crystal	symmetry	method	result
Li4AlOsO6	C2	r²SCAN	electron m* (∥ b) 4.3 mₑ; electron m* at 4° relative to the a axis 13 mₑ; electron effective mass at 4° from c* 40 mₑ
C4H4Ag2O4S	#14	r2SCAN+rVV10	electron effective mass at 19° from c* 1.2 mₑ; electron m* at 19° relative to the a axis 2.3 mₑ; electron m* (∥ b) 20 mₑ
Fr2NbSCl5	#107	r2SCAN+rVV10	effective mass of conduction electrons within the a–b plane 1.9 mₑ; electron effective mass along c 9.7 mₑ
Ba3RhO6	#12	r²SCAN	conduction-band effective mass along the bc-plane normal 0.86 mₑ; electron effective mass along c 1.6 mₑ; electron m* (∥ b) 1.8 mₑ
C12H16Cl4N2O6Pt	#2	r2SCAN+rVV10	effective mass of electrons at an angle of 3° to [01−1] 2.0 mₑ; effective mass of electrons at an angle of 19° to [1−1−1] 2.4 mₑ; effective mass of electrons at an angle of 18° to [111] 5.7 mₑ
Lu3AlO6	#148	r²SCAN	effective mass of conduction electrons within the a–b plane 0.41 mₑ; electron effective mass along c 0.42 mₑ
TcPO5	C2/c	r²SCAN	effective mass of electrons at an angle of 32° to [10−1] 2.7 mₑ; electron m* (∥ b) 4.2 mₑ; effective mass of electrons at an angle of 12° to [101] 5.8 mₑ
Cs3HfF7	#8	r²SCAN	electron effective mass at 6° from c* 0.45 mₑ; electron m* (∥ b) 0.54 mₑ; electron m* at 6° relative to the a axis 0.57 mₑ
Rb2SrUSe4	P2/m	r2SCAN+rVV10	electron m* at 2° relative to the a axis 2.0 mₑ; electron m* (∥ b) 2.0 mₑ
CoSb2O3Cl2	#2	r2SCAN+U+rVV10	effective mass of electrons at an angle of 17° to [10−1] 0.41 mₑ; effective mass of electrons at an angle of 7° to [101] 0.92 mₑ; conduction-band effective mass 2° off the ac-plane normal 10 mₑ
C12H12CdN12	#2	r2SCAN+rVV10	electron m* at 6° relative to the a axis 2.3 mₑ; me* at 6° from c 3.7 mₑ; conduction-band effective mass 7° off the ac-plane normal 13 mₑ
zinc antimonite (ZnSb2O4)	#135	r²SCAN	effective mass of conduction electrons within the a–b plane 4.0 mₑ; electron effective mass along c 0.64 mₑ
BaAc2H8	Immm	r²SCAN	me* along a 0.69 mₑ; electron m* (∥ b) 1.3 mₑ; electron effective mass along c 2.7 mₑ
Rb2SiS3	#12	r2SCAN+rVV10	electron effective mass at 26° from c* 0.68 mₑ; electron m* (∥ b) 0.83 mₑ; electron m* at 26° relative to the a axis 2.8 mₑ
TlCuThTe3	Cmcm	r2SCAN+rVV10	me* along a 0.38 mₑ; electron m* (∥ b) 1.8 mₑ; electron effective mass along c 7.6 mₑ
C18H18N4NiO6	#2	r2SCAN+rVV10	effective mass of electrons at an angle of 4° to [110] 3.1 mₑ; effective mass of electrons at an angle of 23° to [1−11] 12 mₑ; effective mass of electrons at an angle of 14° to [011] 34 mₑ